* bare Ta(110), ordered monolayer of the carboxylic acid C8H8O2 (R-COOH → RCOO* + ½ H2, R = benzyl), 4.35 molecules per nm², 2 per cell: optB88-vdW on rev-vdW-DF2 geometries (remark: this kind of calculation missed its lab check; such changes were mostly too negative; noisy by about 0.05 eV; a carboxylate has bent over, and binds through its carbon too) work function change upon coating -1.32 eV